| compound | method | remark | result |
|---|---|---|---|
| Fm-3m LiCl(100) on P42/mnm GeO2(100) | r²SCAN+rVV10 with HSE06 band edges | - | valence-band edge of LiCl above that of GeO₂ 1.80 eV; conduction-band edge of LiCl above that of GeO₂ 5.95 eV |
| I-42d CuPN2(110) on F-43m InP(110) | r²SCAN+rVV10 with HSE06 band edges | - | valence-band edge of CuPN₂ above that of InP -0.287 eV; conduction-band edge of CuPN₂ above that of InP 1.62 eV |
| F-43m ZnSe(100) on I-4 ZnAl2Se4(100) | r²SCAN+rVV10 with HSE06 band edges | - | valence-band edge of ZnSe above that of ZnAl₂Se₄ 0.450 eV; conduction-band edge of ZnSe above that of ZnAl₂Se₄ -0.437 eV |
| Fm3̄m LiCl(100) on Ibam Ba₂ZnBi₂(010) | r²SCAN+rVV10 with HSE06 band edges | - | valence-band edge of LiCl above that of Ba₂ZnBi₂ -5.73 eV; conduction-band edge of LiCl above that of Ba₂ZnBi₂ 2.14 eV |
| Pnnm InS(010) on F4̄3m AlAs(110) | r²SCAN+rVV10 with HSE06 band edges | - | valence-band edge of InS above that of AlAs -0.0923 eV; conduction-band edge of InS above that of AlAs -0.184 eV |
| Cmc21 Cs2Se3(010) on F-43m InP(100) | r²SCAN+rVV10 with HSE06 band edges | - | valence-band edge of Cs₂Se₃ above that of InP -1.04 eV; conduction-band edge of Cs₂Se₃ above that of InP -0.780 eV |
| F4̄3m GaP(110) on Pm3̄m KMgH₃(110) | r²SCAN+rVV10 with HSE06 band edges | - | valence-band edge of GaP above that of KMgH₃ 1.62 eV; conduction-band edge of GaP above that of KMgH₃ 0.215 eV |
| F-43m GaP(100) on Cmcm NaAlF4(010) | r²SCAN+rVV10 with HSE06 band edges | - | valence-band edge of GaP above that of NaAlF₄ 5.40 eV; conduction-band edge of GaP above that of NaAlF₄ -1.68 eV |
| Fm3̄m LiBr(100) on Fm3̄m RbF(100), fit 2 | r²SCAN+rVV10 with HSE06 band edges | - | valence-band edge of LiBr above that of RbF 1.74 eV; conduction-band edge of LiBr above that of RbF 0.130 eV |
| Pm-3m BaSnO3(100) on R-3m NaYS2(10-14) | r²SCAN+rVV10 with HSE06 band edges | - | valence-band edge of BaSnO₃ above that of NaYS₂ -1.57 eV; conduction-band edge of BaSnO₃ above that of NaYS₂ -2.17 eV |
| F-43m ZnS(110) on Pnnm RuAs2(001), fit 2 | r²SCAN+rVV10 with HSE06 band edges | - | valence-band edge of ZnS above that of RuAs₂ -1.15 eV; conduction-band edge of ZnS above that of RuAs₂ 1.26 eV |
| F4̄3m InSb(110) on P4̄3m Cu₃TaSe₄(110) | r²SCAN+rVV10 with HSE06 band edges | - | valence-band edge of InSb above that of Cu₃TaSe₄ 0.902 eV; conduction-band edge of InSb above that of Cu₃TaSe₄ -1.40 eV |
| Pm3̄m SrTiO₃(110) on P31c Si₃N₄(101̄0) | r²SCAN+rVV10 with HSE06 band edges | - | valence-band edge of SrTiO₃ above that of Si₃N₄ -1.97 eV; conduction-band edge of SrTiO₃ above that of Si₃N₄ -4.78 eV |
| Fm3̄m RbCl(110) on R3̄ CaPtF₆(011̄2) | r²SCAN+rVV10 with HSE06 band edges | - | valence-band edge of RbCl above that of CaPtF₆ 1.17 eV; conduction-band edge of RbCl above that of CaPtF₆ 2.81 eV |
| P-3m1 CaZn2As2(0001) on Cmcm DyCl3(001) | r²SCAN+rVV10 with HSE06 band edges | 4f levels left out | valence-band edge of CaZn₂As₂ above that of DyCl₃ 4.43 eV; conduction-band edge of CaZn₂As₂ above that of DyCl₃ 0.864 eV |
| Cmc2₁ Si₂N₂O(100) on F4̄3m ZnTe(110) | r²SCAN+rVV10 with HSE06 band edges | - | valence-band edge of Si₂N₂O above that of ZnTe -1.89 eV; conduction-band edge of Si₂N₂O above that of ZnTe 2.73 eV |
| C2/c Li₃TaO₄(001) on P2₁/c As₂Se₃(010) | r²SCAN+rVV10 with HSE06 band edges | - | valence-band edge of Li₃TaO₄ above that of As₂Se₃ -1.93 eV; conduction-band edge of Li₃TaO₄ above that of As₂Se₃ 2.27 eV |
| Pnma TcP₃(100) on P4₂/nmc HfO₂(101) | r²SCAN+rVV10 with HSE06 band edges | - | valence-band edge of TcP₃ above that of HfO₂ 4.10 eV; conduction-band edge of TcP₃ above that of HfO₂ -1.25 eV |
| P6₃/mmc SrIn₂P₂(0001) on P6̄m2 InSe(0001) | r²SCAN+rVV10 with HSE06 band edges | - | valence-band edge of SrIn₂P₂ above that of InSe 0.968 eV; conduction-band edge of SrIn₂P₂ above that of InSe 0.869 eV |
| I4/mmm OsAl₂(001) on 6H SiC(101̄0) | r²SCAN+rVV10 with HSE06 band edges | - | valence-band edge of OsAl₂ above that of SiC 1.31 eV; conduction-band edge of OsAl₂ above that of SiC -0.566 eV |
| I4̄2m Cu₂CdSiTe₄(001) on F4̄3m InP(110) | r²SCAN+rVV10 with HSE06 band edges | - | valence-band edge of Cu₂CdSiTe₄ above that of InP 0.751 eV; conduction-band edge of Cu₂CdSiTe₄ above that of InP 0.509 eV |
| Pn3̄m SiC₂N₄(110) on F4̄3m AlP(110) | r²SCAN+rVV10 with HSE06 band edges | - | valence-band edge of SiC₂N₄ above that of AlP -1.38 eV; conduction-band edge of SiC₂N₄ above that of AlP 1.91 eV |
| Cm ScAl₃N₄(010) [wurtzite (11-20)] on R3̄m Bi₂Te₃(0001) | r²SCAN+rVV10 with HSE06 band edges | - | valence-band edge of ScAl₃N₄ above that of Bi₂Te₃ -0.744 eV; conduction-band edge of ScAl₃N₄ above that of Bi₂Te₃ 4.03 eV |
| F-43m TiCoSb(100) on Fm-3m MgO(100) | r²SCAN+rVV10 with HSE06 band edges | - | valence-band edge of TiCoSb above that of MgO 2.50 eV; conduction-band edge of TiCoSb above that of MgO -2.79 eV |
| P4̄m2 AlInP₂(001) [zincblende (100)] on Amm2 BaTiO₃(100), fit 3 | r²SCAN+rVV10 with HSE06 band edges | - | valence-band edge of AlInP₂ above that of BaTiO₃ 1.99 eV; conduction-band edge of AlInP₂ above that of BaTiO₃ 0.665 eV |
| F4̄3m AlAs(110) on F4̄3m InP(110) | r²SCAN+rVV10 with HSE06 band edges | - | valence-band edge of AlAs above that of InP -0.204 eV; conduction-band edge of AlAs above that of InP 0.394 eV |
| P42/nmc ZrO2(101) on I-42d ZnSnSb2(101) | r²SCAN+rVV10 with HSE06 band edges | - | valence-band edge of ZrO₂ above that of ZnSnSb₂ -4.12 eV; conduction-band edge of ZrO₂ above that of ZnSnSb₂ 1.21 eV |
| R3c BiFeO3(11-20) on Pm-3m BaSnO3(110) | r²SCAN+rVV10 with HSE06 band edges | - | valence-band edge of BiFeO₃ above that of BaSnO₃ 1.07 eV; conduction-band edge of BiFeO₃ above that of BaSnO₃ 1.86 eV |
| R-3m TlErS2(0001) on R-3c Al2O3(0001) | r²SCAN+rVV10 with HSE06 band edges | 4f levels left out | valence-band edge of TlErS₂ above that of Al₂O₃ 2.79 eV; conduction-band edge of TlErS₂ above that of Al₂O₃ -3.59 eV |
| Fm3̄m CaF₂(111) on I4̄2d SiO₂(101), fit 2 | r²SCAN+rVV10 with HSE06 band edges | - | valence-band edge of CaF₂ above that of SiO₂ -0.381 eV; conduction-band edge of CaF₂ above that of SiO₂ 1.28 eV |
| Fm3̄m CaF₂(111) on Fm3̄m Na₂O(111) | r²SCAN+rVV10 with HSE06 band edges | - | valence-band edge of CaF₂ above that of Na₂O -4.04 eV; conduction-band edge of CaF₂ above that of Na₂O 1.86 eV |
| R3̄m Cs₂O(0001) on F4̄3m InP(111)B | r²SCAN+rVV10 with HSE06 band edges | - | valence-band edge of Cs₂O above that of InP -0.0964 eV; conduction-band edge of Cs₂O above that of InP 0.789 eV |